Al₃Ru₂ (No. 139), Ga dopant on a Ru site (Ga_Ru); DFT-r2SCAN; local magnetic moment on Ga 0 Bohr magnetons; Ω_rel 4.3 Å3; closest Ga-Al contact 2.66 angstrom; closest Ga-Ru contact 2.75 angstrom